When the gas-phase dissociative electron attachment e⁻ + GeH3(NEtMe) → GeH2(NEtMe) + H⁻ is calculated with CCSD(T)//ωB97X-D3(BJ) (remark: not checked against measurements), the thermodynamic energy threshold E_thr at 0 K is 2.67 eV.

When the reaction HF(g) → F(surface) + 1/2 H2(g) on NiAl (110) surface, bare before adsorption, with 26.0 × 10¹⁴ F atoms/cm² adsorbed (0.92 nm² supercell) is calculated with RPBE//r²SCAN+rVV10 (remark: r2SCAN+rVV10 missed its lab check; a rebuilt layer, which a real surface needn't reach), the integral reaction energy at this coverage, averaged from zero coverage is -1.17 eV.

We ran scalar-relativistic r²SCAN on a pair of neutral P and Pb atoms in vacuum (best candidate found for the electronic ground state) and found that its E(HOMO) at a distance of 0.3 Å is -2.30 eV, its E(HOMO) at a distance of 0.35 Å is -2.29 eV, its E(HOMO) at a distance of 0.4 Å is -2.11 eV, its E(HOMO) at a distance of 0.45 Å is -2.60 eV, its E(HOMO) at a distance of 0.5 Å is -3.00 eV and its E(HOMO) at a distance of 0.6 Å is -2.84 eV.

We ran LAK ΔSCF on r²SCAN geometries on the mean line of the regular O atoms 3 to 5.5 Å from the metal in the amorphous HfO2 in a stack of a-HfO2 between ruthenium (0001) contacts (remark: one small model of the interface; the stack has a lower, rebuilt form; the oxide's binding energies are probably too high) and found that its binding energy of the oxygen 1s core level from the Fermi energy, calibrated using one experimental line is 530.26 eV.

We ran DFT-PBEsol on titanium at the coincidence-lattice interface of molybdenum (110) with the tantalum-terminated (0001) face of WC-type TaN (one solute per 1.05 nm² of interface, lattice-matched at 15:14 surface cells with a 0.4° twist, mismatch strain of 1.4% and -0.7% taken up by TaN) (remark: the same calculation in r2SCAN missed its lab check; an idealized interface, with no sites tried inside the TaN) and found that its ΔW_sep per solute atom (Rice-Wang), solute on the TaN fracture surface, negative for embrittlement is 0.96 eV.

When the reaction Zr(NMe2)4 → C8H23N4Zr* + H* (by C-H scission, on the surface's metal atoms; Zr(NMe2)4 = tetrakis(dimethylamido)zirconium) at a full inhibitor layer of aniline (bound by aniline → C6H6N* + ½ H2; 4.5 per nm²) on TiN(100) (clean surface) (surface cell area 1.78 nm²) is calculated with optB88-vdW//r²SCAN+rVV10 (remark: not checked against measurements; a higher saddle may lie on the way; an unconfirmed saddle; its electronic state is in doubt), the activation barrier relative to the adsorbed state is 3.02 eV.

When the removal of one surface atom as InH(g) on InP (110) surface, bare before adsorption, with 8.2 × 10¹⁴ H atoms/cm² adsorbed (1.47 nm² supercell) is calculated with r²SCAN+rVV10 (remark: not checked against measurements; an upper bound), the lowest-energy removal cost among the sites examined, any ligands taken off the surface is 4.28 eV.

We ran scalar-relativistic CCSD(T) on an isolated pair of neutral Al and Sc atoms (lowest electronic state found, classical scattering by the repulsive part of the potential, by centre-of-mass energy) (remark: not checked against measurements) and found that its momentum-transport cross section for collisions at 100 eV is 3.26 Å², its momentum-transport cross section for collisions at 300 eV is 1.75 Å², its momentum-transport cross section for collisions at 1000 eV is 0.760 Å² and its momentum-transport cross section for collisions at 3000 eV is 0.333 Å².

When gaseous TaCl4I (name: tetrachloroiodotantalum) is calculated with ωB97M-V//ωB97X-D3(BJ), the cation relaxation energy (E_relaxed − E_neutral geometry) is -0.76 eV and the E(anion, optimized) − E(anion, neutral geometry) is -0.29 eV.

When the reaction IrF(CO)2(g) → Ir(CO)2(g) + F(g) is calculated with r²SCAN-D4//ωB97X-D3(BJ) (remark: not checked against measurements), the bond cleavage energy at 0 K is 4.99 eV.

When an O atom (bonded to 3 In and 1 Ga; 3.07 Å from the defect) at an O vacancy (charge +2; the missing O was bonded to 2 In, 1 Ga and 1 Zn; nearest metals Ga at 2.3 Å, In at 2.3 Å, In at 2.5 Å, Zn at 2.7 Å and In at 3.6 Å) in a-InGaZnO (In:Ga:Zn = 4:1:1) is calculated with DFT-r2SCAN (remark: such values missed their lab check; a learned potential made the glass; includes a lasting rearrangement of the glass), the ¹⁷O NMR quadrupolar coupling parameter C_Q is 4.20 MHz and the quadrupole asymmetry parameter η is 0.64.

When an O atom (bonded to 2 In and 1 Ga; 3.30 Å from the defect) at an O vacancy holding one H (charge -1; as H on metal; the missing O was bonded to 2 Ga and 1 Zn; nearest metals In at 2.0 Å, In at 2.1 Å, In at 2.4 Å, Ga at 2.8 Å and Ga at 3.5 Å) in InGaZnO4 with an amorphous structure is calculated with LAK on r²SCAN geometries (remark: such values missed their lab check; a learned potential made the glass; it may ionize in a larger cell; metals trap two of the electrons, and in HSE06 such forms are almost never as stable as charge +1), the ¹⁷O NMR quadrupolar coupling parameter C_Q is 4.87 MHz.

When bis(2,4-dimethylpentadienyl)ruthenium adsorbed on a full inhibitor layer of butanethiol (bound by BuSH → C4H9S* + ½ H2; 5.7 per nm²), less one molecule per cell, on bare Ru(0001) (1.57 nm² cell) is calculated with optB88-vdW//r²SCAN+rVV10 (remark: not checked against measurements), the molecular adsorption energy (negative if bound) is -0.87 eV.

We ran r²SCAN+rVV10 on one triplet O2 molecule in amorphous SiO2 of ordinary density, built by bond switching (at one cell's bottleneck, in a ring of 9 Si and 9 O atoms, centred 1.98 Å from the nearest atom of the undisturbed glass, closest contact O to O 2.49 Å) (remark: the glass is a bond-switching model; the search can miss sites where the gas takes an electron or reacts) and found that its diffusion jump length λ is 6.8 angstrom, its largest shift in position of a glass atom from before to after the hop is 0.0 angstrom, its single-hop migration barrier from the shallower site (coarser settings) is 1.00 eV and its hopping barrier for that one jump from its deeper minimum, using coarser settings is 1.01 eV.

We ran transition-state theory on RPBE//r²SCAN+rVV10 on the reaction SiH3CH3(g) → SiH3* + CH3* (dissociative adsorption; SiH3 goes to the Si rest atom and CH3 to the Si adatom) at an adatom and the nearest rest atom (bare Si and bare Si) on clean Si(111)-2×2 with adatoms (cell area 1.54 nm²) (remark: r2SCAN+rVV10 missed its lab check on barriers) and found that its common logarithm of the reaction rate in s⁻¹ per open site under 1 Torr of reactant gas at 400 °C is -9.4, its common logarithm of the reaction rate in s⁻¹ per open site under 1 Torr of reactant gas at 600 °C is -6.9, its common logarithm of the reaction rate in s⁻¹ per open site under 1 Torr of reactant gas at 800 °C is -5.2 and its common logarithm of the reaction rate in s⁻¹ per open site under 1 Torr of reactant gas at 1000 °C is -4.1.

When a near-interface C dangling bond with three Si neighbours in SiO2 on the polar 4H-SiC surfaces (0.8 Å into the 4H-SiC from interface 2, the C face, (000-1), of 4H-SiC against SiO2, total charge 0, reaction: C-H + H2O → C-OH + H2) is calculated with DFT-HSE06 (remark: one path at one site in one model; an end point may not be fully relaxed; more than one step, with one saddle converged; not checked against measurements), the transition-state energy relative to the isolated neutral passivated site and gas-phase H2O is 5.46 eV.

When Ge_i migration in tantalum carbide (TaC) (#225) is calculated with PBEsol on r²SCAN geometries (remark: not checked against measurements), the E_m (3D) is 3.57 eV, the solution energy at the highest saddle point, relative to bulk Ge is 12.51 eV, the energy cost of the true interstitial over the most stable form, where it replaces a host atom on its site is 1.32 eV and the interstitial migration energy E_m along a path that never takes a substitutional site is 2.25 eV.

We ran DFT-r2SCAN on an ordered alloy formed by replacing 1 out of every 2 Ga atoms with In in gallium nitride (GaN) (#186) (wurtzite phase, neutral GaInN2 cell with P3m1 symmetry, In ordered in complete (0001) layers) and found that its mean lattice parameter ⟨a⟩ (host-cell basis) is 3.362 angstrom, its c_avg (host-cell basis) is 5.507 angstrom and its misfit volume per In solute atom with respect to the pure host is 8.2 Å3.

We ran r²SCAN+rVV10 on amorphous HfO2 with 6.7 OH/nm² after adsorption of 5.0 HF/nm² (1.20 nm² supercell) (remark: a rebuilt layer, which a real surface needn't reach; one patch of a glass that a learned potential made) and found that its mean net atomic charge (Bader) of added H with 1 O neighbours is 0.64 e and its mean length of the H-O bonds formed by added H with O coordination number 1 is 0.978 angstrom.

We ran scalar-relativistic PBE0 on a pair of neutral I and Lu atoms in vacuum (CM-frame energies, classical scattering off the repulsive wall of the lowest electronic state found) (remark: not checked against measurements) and found that its momentum-transport cross section for collisions at 100 eV is 5.84 Å², its momentum-transport cross section for collisions at 300 eV is 3.68 Å², its momentum-transport cross section for collisions at 1000 eV is 2.07 Å² and its momentum-transport cross section for collisions at 3000 eV is 1.16 Å².

When the gas-phase ion-pair formation e⁻ + RhF(NH2) → Rh(NH2)⁺ + F⁻ + e⁻ is calculated with ωB97M-V//ωB97X-D3(BJ) (remark: not checked against measurements; a ground state's spin is unsure), the thermodynamic energy threshold E_thr at 0 K is 8.36 eV.

When Si-doped polar orthorhombic Hf0.5Zr0.5O2 (Pca2₁) with Si on 6.25% of cation sites ((111) film, in-plane biaxial strain 0%, a single quasi-random Hf15Zr15Si2O64 configuration) is calculated with r²SCAN+rVV10, the mean Z* of Si is 4.15 e, the mean Z* of Hf is 5.23 e, the mean Z* of Zr is 5.29 e and the mean Z* of O is -2.59 e.

We ran PBE0-D3(BJ)//ωB97X-D3(BJ) on the gas-phase dissociative ionization e⁻ + Ru(allyl)Br(CO)3 → Ru(allyl)Br(CO)2⁺ + CO + 2 e⁻ (remark: not checked against measurements) and found that its thermodynamic energy threshold E_thr at 0 K is 9.63 eV.

We ran ωB97M-V//ωB97X-D3(BJ) on gaseous Co(NH2)(chd)⁻ (quartet, anion of: amido(1,3-cyclohexadiene)cobalt) (remark: the doublet is spin-contaminated, so the true gap may differ much; a ground state's spin is unsure) and found that its electronic energy of the S = 1/2 state relative to the S = 3/2 state is 0.01 eV.